Computed values

tetragonal Co2LaSiAs (I4mm) by r²SCAN => ΔE_f -0.74 eV per atom
MgPtSi (P4/nmm) by GGA-PBEsol => lowest zone-center optical phonon frequency (negative if imaginary) 38.01 1/cm